{"compound": "hexagonal MoTe₂", "system": "F_{Te}", "method": "r2SCAN+rVV10 with HSE06 band edges", "remark": "such peaks were too low in GaN; this method missed its lab check on levels", "emission peak if radiative (hole capture at charge 0) [eV]": 0.41}
{"compound": "ordered Ga₀.₇₅Al₀.₂₅P", "space_group": "No. 215", "system": "Li_{Ga}, alloy with an ordered atomic arrangement", "method": "r2SCAN with HSE06 band edges", "remark": "such peaks were too low in GaN", "emission peak if radiative (electron capture at charge -1) [eV]": 1.36}
{"compound": "ordered In₀.₅Al₀.₅P", "space_group": "No. 115", "system": "Mnᵢ", "method": "r2SCAN with HSE06 band edges", "remark": "a lower state may be missing; such peaks were too low in GaN", "emission peak if radiative (hole capture at charge +1) [eV]": 1.29}
{"compound": "MgZnSe2", "space_group": "P-4m2", "system": "As on Se's site, an ordered alloy", "method": "r2SCAN+rVV10 with HSE06 band edges", "remark": "such peaks were too low in GaN; this method missed its lab check on levels", "emission peak if radiative (electron capture at charge 0) [eV]": 1.24}
{"compound": "ordered In₀.₂₅Al₀.₇₅P", "space_group": "No. 215", "system": "Re_{In}, alloy with an ordered atomic arrangement", "method": "r2SCAN with HSE06 band edges", "remark": "such peaks were too low in GaN", "emission peak if radiative (electron capture at charge +1) [eV]": 1.31}
{"compound": "Ta3N5", "space_group": "Cmcm", "system": "vanadium (V, which isn't a vacancy) on Ta's site, on the 8f site with 6 N neighbours at a mean 2.09 Å", "method": "r2SCAN with HSE06 band edges", "remark": "such peaks were too low in GaN; this method missed its lab check on levels", "emission peak if radiative (electron capture at charge +4) [eV]": 0.75}
{"compound": "GaAlSb2", "space_group": "P-4m2", "system": "interstitial W, an ordered alloy", "method": "r2SCAN+rVV10 with HSE06 band edges", "remark": "a lower state may be missing; such peaks were too low in GaN", "emission peak if radiative (electron capture at charge +1) [eV]": 0.50}
{"compound": "ordered Mg₀.₇₅Cd₀.₂₅Te", "space_group": "No. 215", "system": "Znᵢ, alloy with an ordered atomic arrangement", "method": "r2SCAN+rVV10 with HSE06 band edges", "remark": "a lower state may be missing; such peaks were too low in GaN", "emission peak if radiative (hole capture at charge 0) [eV]": 1.07}